Computed values

Q: What does r²SCAN give for a PtPbSe(100) slab (P213)?
A: The surface energy is 0.69 J/m².

Q: What does r²SCAN give for an Al2MnNiO6(10-14) slab (R3) (remark: may be polar)?
A: The surface energy is 2.02 J/m².

Q: What does r²SCAN give for the (0001) surface of Li3LaAs2 (P63mc)?
A: The surface energy is 0.49 J/m².

Task: estimate the r²SCAN result for the (001) surface of MnP-type NiSi (Pnma) (no spin).
Answer: surface energy 1.91 J/m²

Q: What does r²SCAN give for a TiFeLa2PN3(100) slab (P4/nmm)?
A: The surface energy is 1.33 J/m².

Q: What does r²SCAN give for an IrMn3B(100) slab (Pm-3m) (remark: perhaps lowered by a distortion)?
A: The surface energy is 1.53 J/m².

Q: What does r²SCAN give for a WV8Ge(21-1) slab (P2/m)?
A: The surface energy is 2.61 J/m².

Q: What does r²SCAN+rVV10 give for a GaAgTeS(11-1) slab (Cc)?
A: The surface energy is 0.48 J/m².

Task: estimate the r²SCAN result for a Cu2Mn3(100) slab (I4/mmm).
Answer: surface energy 1.84 J/m²

Q: What does GGA-PBEsol give for the (62-1) facet of praseodymium(III) hydride (PrH3) (C2/m)?
A: The surface energy is 0.87 J/m².

Task: estimate the r²SCAN result for the (101) surface of AgCu2SbS4 (I-42m).
Answer: surface energy 0.35 J/m²

Q: What does GGA-PBEsol give for a CoTaAs2(100) slab (Pnma) (treated as non-magnetic)?
A: The surface energy is 1.00 J/m².

Task: estimate the r²SCAN result for an Al8Mn4Y(111) slab (I4/mmm).
Answer: surface energy 1.56 J/m²

Q: What does r²SCAN give for the (010) surface of BaTiS3 (Cc)?
A: The surface energy is 0.33 J/m².

Q: What does r²SCAN give for the (071) surface of TaRe4C5 (Amm2)?
A: The surface energy is 3.40 J/m².

Task: estimate the r²SCAN result for a Fe3MnSi4(11-23) slab (R3).
Answer: surface energy 1.97 J/m²

Q: What does r²SCAN give for the (2-1-13) surface of Pd6VSe2S6 (R3) (remark: may be polar)?
A: The surface energy is 0.69 J/m².

Task: estimate the r²SCAN+U result for the (0001) surface of Fe3GaRh2O9 (P63/mcm).
Answer: surface energy 1.02 J/m²

Q: What does r²SCAN give for a MoTiN2(10-10) slab (P63/mmc)?
A: The surface energy is 1.28 J/m².

Q: What does r²SCAN give for a W8In4O27(001) slab (Cmm2)?
A: The surface energy is 0.43 J/m².

Q: What does r²SCAN give for an Al2Ru3MnZr6O2(01-15) slab (R-3m)?
A: The surface energy is 2.12 J/m².

Task: estimate the r²SCAN+rVV10 result for a CuAg2AsS4(111) slab (I-42m) (remark: may be polar).
Answer: surface energy 0.47 J/m²

Task: estimate the r²SCAN+rVV10 result for the (112) facet of sinhalite (AlMgBO4).
Answer: surface energy 1.85 J/m²

Q: What does r²SCAN give for a tetragonal pentatungsten trisilicide(211) slab?
A: The surface energy is 2.45 J/m².

Q: What does r²SCAN+rVV10 give for a Sn2Fe4NbZr(102) slab (P4/mmm)?
A: The surface energy is 1.99 J/m².

Q: What does r²SCAN+U give for a Ni2Cu2BaF12(100) slab (Pn-3) (remark: may be polar)?
A: The surface energy is 0.58 J/m².

Q: What does r²SCAN give for the (112) surface of Cs4InSn2Bi (C2/c)?
A: The surface energy is 0.20 J/m².

Q: What does r²SCAN give for a CrB-type manganese monoboride(130) slab?
A: The surface energy is 3.01 J/m².

Q: What does r²SCAN give for an AlCo4Fe2Ge(11-20) slab (R-3m)?
A: The surface energy is 2.33 J/m².

Q: What does r²SCAN give for a Ti2ON2(100) slab (C2/m)?
A: The surface energy is 1.07 J/m².

Task: estimate the r²SCAN result for a Fe3Mo4Si5(311) slab (Amm2).
Answer: surface energy 2.19 J/m²

Task: estimate the r²SCAN+U result for an alluaudite Na2MnFe2P3O12(110) slab.
Answer: surface energy 0.57 J/m²